Simulation summary

B3LYP-D4/C-PCM with 12 explicit outer waters predicts that aqueous [Co(P2O7)(H2O)4]²⁻ (octahedral, quartet, ligand bound by 2 phosphoryl O; ligand, in any protonation state: pyrophosphate) has a mean bond length from Co to the ligand's phosphoryl O of 2.077 Å, a mean bond length from Co to water of 2.164 Å, a number of hydrogen bonds donated to the outer waters of 4 and a number of hydrogen bonds accepted from the outer waters of 11.
B3LYP-D4/C-PCM with 12 explicit outer waters predicts that [Co(HPO4)(H2O)5] dissolved in water (octahedral, quartet, ligand bound by 1 phosphoryl O, protonated at phosphoryl O; ligand, in any protonation state: phosphate) has a mean bond length from Co to the ligand's phosphoryl O of 2.097 Å, a mean bond length from Co to water of 2.151 Å, a number of hydrogen bonds donated to the outer waters of 8 and a number of hydrogen bonds accepted from the outer waters of 8.